DFT results

r2SCAN run on CdGaPS (R3m) finished: splitting of the top two valence bands = 0.00 eV
r2SCAN run on ZnO (zinc oxide) (I4cm) finished: me* in the ab plane = 0.25 m_0, effective mass of electrons along the crystallographic c axis = 0.23 m_0; vs measured: ZnO (P63mc): electron mass = 0.28 m_e (single crystal, in the basal plane, bare mass, magnetic field parallel to c, cyclotron resonance); ZnO (wurtzite, P63mc): electron mass = 0.28 m_e (along c, 300 K)
r2SCAN+U+rVV10 run on Rb2FeSnBr6 (Immm) finished: magnetic moment per atom = 0.00 μB/atom
r2SCAN run on W2Mo9 (C2/m) finished: elastic stiffness constant C11 = 486 GPa, elastic stiffness constant C12 = 171 GPa, elastic stiffness constant C13 = 188 GPa, elastic stiffness constant C22 = 502 GPa, elastic stiffness constant C23 = 171 GPa, elastic stiffness constant C33 = 485 GPa